SevenNet-0 (machine-learned potential) predicts that Ga₃AlO₆ (Cm, monoclinic) (uniaxial [001] strain of +1.5%, laterally clamped) has an elastic strain energy of 2.168 meV atom⁻¹ and a stress along the uniaxial loading direction (positive for tension) of 4.357 GPa.
PET-OMat-S (machine-learned potential) predicts that Ti7CN6 (R-3m) (+1.2% uniaxial strain along [0001]) has an elastic strain energy of 1.590 meV atom⁻¹ and a stress along the uniaxial loading direction (positive for tension) of 4.429 GPa.
PET-OMat-S+D3(BJ) (machine-learned potential) predicts that WMo3S5Se3 (Pm) (+3% uniaxial strain along [010]) has an elastic strain energy of 8.850 meV atom⁻¹ and a stress along the uniaxial loading direction (positive for tension) of 4.979 GPa.
PBEsol predicts that KLaZrTiO6 (I-4) (+3% biaxial strain in the (001) plane, other dimensions held) has an elastic strain energy of 25.01 meV atom⁻¹ and a mean in-plane stress σ∥ (positive = tensile) of 10.17 GPa.
PBEsol predicts that HfV₃O₈ (Pmmm, orthorhombic) (+1.5% isotropic strain within the (001) plane) (remark: doubtful) has an elastic strain energy of 7.942 meV atom⁻¹.
PBEsol predicts that AlInGa₂O₆ (P3̄m1, trigonal) (-1.5% isotropic strain within the (101̄0) plane) (remark: doubtful: it includes the strain energy of another functional's geometry) has an elastic strain energy of 0.418 meV atom⁻¹.
GFN1-xTB (tight binding) gives cubic AlAs (+1.5% isotropic strain within the (001) plane) an elastic strain energy of 2.111 meV atom⁻¹ and a mean in-plane stress σ∥ (positive = tensile) of 1.033 GPa.
PET-OMat-S (machine-learned potential) predicts that sinoite (Si₂N₂O) (+2.4% isotropic strain within the (001) plane) has an elastic strain energy of 14.86 meV atom⁻¹ and a mean in-plane stress σ∥ (positive = tensile) of 8.281 GPa.
PET-OMat-S (machine-learned potential) gives Sr₂FeO₃Cl (P4/nmm, tetragonal) (+3% [110] uniaxial strain) an elastic strain energy of 6.742 meV atom⁻¹ and a stress along the uniaxial loading direction (positive for tension) of 4.356 GPa.
PET-OMat-S (machine-learned potential) predicts that Ga₅PAs₄ (R3m, rhombohedral) (+0.5% isotropic strain within the (0001) plane) has an elastic strain energy of 0.529 meV atom⁻¹ and a mean in-plane stress σ∥ (positive = tensile) of 0.721 GPa.
PET-OMat-S (machine-learned potential) gives NbWMo (Fmm2) (+1.2% biaxial strain in the (001) plane) an elastic strain energy of 4.894 meV atom⁻¹ and a mean in-plane stress σ∥ (positive = tensile) of 3.821 GPa.
PBEsol predicts that HgGa₂S₄ (Ama2, orthorhombic) (+1.2% isotropic strain within the (001) plane) has an elastic strain energy of 0.734 meV atom⁻¹ and a mean in-plane stress σ∥ (positive = tensile) of 0.500 GPa.
PET-OMat-S (machine-learned potential) gives IrRhAl₂ (P4/mmm, tetragonal) (+1% isotropic strain within the (001) plane) an elastic strain energy of 2.716 meV atom⁻¹ and a mean in-plane stress σ∥ (positive = tensile) of 3.253 GPa.
LDA predicts that SrPbTi₂O₆ (P4/mmm, tetragonal) (+2% isotropic strain within the (001) plane) has an elastic strain energy of 10.71 meV atom⁻¹ and a mean in-plane stress σ∥ (positive = tensile) of 7.391 GPa.
r2SCAN+D3(BJ) gives Bi₂O₃ (Fd3̄m, cubic) (+1% biaxial strain parallel to (111), zero out-of-plane strain) an elastic strain energy of 0.590 meV atom⁻¹ and a mean in-plane stress σ∥ (positive = tensile) of 0.886 GPa.
rev-vdW-DF2 predicts that MoTeO₆ (Pmn2₁, orthorhombic) (-1% isotropic strain within the (010) plane) has an elastic strain energy of 2.051 meV atom⁻¹ and a mean in-plane stress σ∥ (positive = tensile) of -2.572 GPa.